HSE06 gives Pt3Ni7 [Pmm2] (remark: doubtful: it includes the strain energy of another functional's geometry) an energy of formation of -0.17 eV per atom. As measured, Pt0.3Ni0.7 (alloy, Fm-3m) has a formation enthalpy of -7.811 kJ/mol (298 K, solid solution, from solid Pt and Ni).
r2SCAN gives Cu2InAlTe4 [I-42m] an energy of formation of -0.39 eV per atom.
GAM predicts that a 2D sheet of In8Te5SeS2 (remark: doubtful: it includes the strain energy of another functional's geometry) has an energy of formation of -0.24 eV per atom.
PBEsol predicts that Mg2CdHgTe3Se [P1] has an energy of formation of -0.59 eV per atom.
RPA@r2SCAN gives Ir3PtB8 [Fmm2] an energy of formation of 0.03 eV per atom.
rVV10 gives PtSn2Nb2S10 [Cm] an energy of formation of -0.72 eV per atom.
WC predicts that V3Ru [Cmcm] (remark: doubtful: it includes the strain energy of another functional's geometry) has an energy of formation of -0.30 eV per atom.
r2SCAN+D3(BJ) gives Y3AgZn2 [P4/mmm] an energy of formation of -0.38 eV per atom.
vdW-DF-cx gives Zr6MnBi2 [P-62m] (remark: doubtful: it includes the strain energy of another functional's geometry) an energy of formation of -0.31 eV per atom.
r2SCAN+rVV10 gives LaFeSi2 [Cmcm] (remark: doubtful: it includes the strain energy of another functional's geometry) an energy of formation of -0.56 eV per atom.
HSE06 gives W2Co3 [Fdd2] (remark: doubtful: it includes the strain energy of another functional's geometry) an energy of formation of 0.61 eV per atom.
MACE-MPA-0 (machine-learned potential) predicts that Mg2ZnCd3SeSTe4 [Cm] has an energy of formation of -0.70 eV per atom.
OFR2 gives GaSn2Bi [I-42d] (remark: doubtful: it includes the strain energy of another functional's geometry) an energy of formation of 0.05 eV per atom.
LDA gives BaSrMgAs2 [Cmc21] (remark: doubtful: it includes the strain energy of another functional's geometry) an energy of formation of -1.11 eV per atom.
PET-OMat-S (machine-learned potential) gives Fe3Ni5 [Cmmm] an energy of formation of -0.06 eV per atom.
PBEsol predicts that Nb4Ru8Li3In [Pm-3m] has an energy of formation of -0.08 eV per atom.